Formula	Case	Theory	Remark	O 1s core ionization energy (relative to the vacuum level of the surface with no adsorbate, calibrated using one experimental peak) [eV]	EB(O 1s) − EB(substrate O 1s) [eV]	Initial-state term of ΔEB(O 1s) relative to the substrate line [eV]	Final-state contribution to the O 1s core-level shift relative to the substrate peak [eV]
α-cristobalite SiO2(101) with 4.9 Q³ silanols/nm²	surface O atom (bonded to Si, and to Zr of the adsorbate; 0.3 Å below the adsorbate-free surface's top heavy atom) beside the adsorbed product of the step O-Zr(NMe2)3* → O-ZrH(NMe2)2* + MeN=CH2 (earlier: Zr(NMe2)4 binds at O-H and loses NMe2 as HNMe2), surface coverage 0.61 nm⁻²	r2SCAN ΔSCF on r2SCAN+rVV10 geometries	its lab check passed, but had no case like this; the product may have lower forms	536.40	-1.57	-0.86	-0.71